DFT results

Ga on In's site next to Zn on In's site in bixbyite In2O3 [Ia-3] (charge 0, spin 1/2, on the In site with 6 O at a mean 2.18 Å and the In site with 6 O at a mean 2.19 Å, about C1 symmetry, nucleus: In with 6 O at 2.13 to 2.31 Å, 2.31 Å from the atom with the most spin) was studied in PBEsol on HSE06 geometries (remark: a lower, rearranged state exists), where its quadrupole coupling eQVzz/h of ¹¹⁵In equals 149 MHz and its net spin on the atom (in its Voronoi cell) equals -0.004 electrons.